Computed values

SrAu9Zn2 [I41/amd] by r2SCAN → Fermi-level density of states 0.31 per eV per atom
TiV2Pt9 [P4/mmm] by r2SCAN → Fermi-level density of states 0.68 per eV per atom
Lu4C7 [P2_1/c] by r2SCAN → Fermi-level density of states 0.020 per eV per atom
NiRh5In6 [P2/m] by r2SCAN → Fermi-level density of states 0.35 per eV per atom
CoZnIn [Pmmm] by r2SCAN → Fermi-level density of states 0.28 per eV per atom
Sc2AgSn3 [C2/c] by r2SCAN → Fermi-level density of states 0.53 per eV per atom
CaSc4Cu5 [P4/mmm] by r2SCAN → Fermi-level density of states 0.60 per eV per atom
Ba2Zn7In [P-4m2] by r2SCAN → Fermi-level density of states 0.70 per eV per atom
GdNiCuSi2 [I-4m2] by r2SCAN → Fermi-level density of states 0.34 per eV per atom
Er2Pd2In [P4/mbm] by r2SCAN → Fermi-level density of states 0.46 per eV per atom
MnNiRh14 [P4/mmm] by r2SCAN → Fermi-level density of states 1.21 per eV per atom
LaPt2Sb2 [P4/nmm] by r2SCAN → Fermi-level density of states 0.30 per eV per atom